DFT results

Bi_Si in 4H-silicon carbide (4H, hexagonal silicon site, +1 charge state, defect density 1e20 cm⁻³, electron-phonon scattering neglected, relaxation time approximation at 300 K) was studied in PBEsol (partly with r²SCAN force constants) + T-matrix and Boltzmann transport (remark: the same calculation in r2SCAN missed its lab check on dopants that give free carriers; the defect's scattering is probably a little low; from a small supercell, whose images affect the defect strongly), where its phonon frequency (below which 50% of the heat is carried) equals 6.4 THz and its phonon mean free path (below which 50% of the heat is carried) equals 75 nm.